Calculated properties

Q: What does HSE06 give for AcAlIrO6 (P312, No. 149)?
A: The computed band gap is 1.92 eV.

Task: estimate the HSE06 result for Sr2ZnSi2O7 (P-42_1m, No. 113).
Answer: computed least direct gap 6.23 eV and computed band gap with spin-orbit coupling 5.81 eV

Q: What does r²SCAN+rVV10 give for CsRb2Ca2Cl7 (I4/mmm, No. 139)?
A: The electron effective mass is 0.49 m_e.

Task: estimate the HSE06 result for C11H15N3O7 (P-1, No. 2).
Answer: computed band gap 3.12 eV

Q: What does r2SCAN give for La3Rh2Pt7 (R-3m, No. 166)?
A: The electrons per atom (filled shells, La 5d) is 2.1, the band centre from the Fermi level (filled shells, La 5d) is -3.28 eV, the electrons per atom (filled shells, La 4f) is 0.2, the band centre from the Fermi level (filled shells, La 4f) is -2.39 eV, the electrons per atom (filled shells, Rh 4d) is 8.3 and the band centre from the Fermi level (filled shells, Rh 4d) is -2.21 eV.

Task: estimate the r2SCAN result for Zr2Cu3AuAl2 (P3m1, No. 156).
Answer: nearest neighbours (Cu–Al) 2.52 Å, nearest neighbours (Au–Al) 2.63 Å and nearest neighbours (Zr–Cu) 2.66 Å

Task: estimate the r2SCAN result for NiIrPt (P4/nmm, No. 129).
Answer: states at Fermi level with spin-orbit coupling 1.05 per eV per atom and cohesive energy with spin-orbit coupling 5.40 eV/atom

Task: estimate the r2SCAN result for Sc4O4S3 (Amm2, No. 38).
Answer: gap slope with pressure 9.6 meV/GPa, computed gap slope with log volume -1.12 eV, computed least direct gap slope with log volume -0.94 eV and hydrostatic bulk modulus 117 GPa